Calculated properties

He_i diffusion in dititanium nitride (space group No. 136) (at the top of the highest barrier on the 3D diffusion pathway, 4 Ti and 3 N neighboring He) was studied in r²SCAN, where its net Bader charge of helium equals -0.15 e and its V_Bader(He) equals 3.8 Å3. One He atom in amorphous Na2Si2O5 (at one cell's bottleneck, in a ring of 2 Na, 5 Si and 7 O atoms, centred 1.22 Å from the nearest atom of the undisturbed glass, closest contact He to O 2.36 Å, at the transition state) was studied in r2SCAN+rVV10 (remark: a learned potential made the glass; bonds of the glass change), where its QTAIM charge of He equals -0.02 e, its maximum host-atom displacement equals 2.01 Å, its glass-network distortion energy ΔE_dist equals 0.15 eV and its residual strain energy E_strain after removing the gas equals 0.10 eV. Within r2SCAN+rVV10, one He atom in amorphous MgAl2O4 network (at one cell's bottleneck, in a ring of 3 Al, 1 Mg and 4 O atoms, centred 1.68 Å from the nearest atom of the undisturbed glass, closest contact He to Al 1.93 Å, at the transition state) (remark: a learned potential made the glass) is found to have a QTAIM charge of He of -0.06 e, a maximum host-atom displacement of 0.32 Å and a glass-network distortion energy ΔE_dist of 0.30 eV.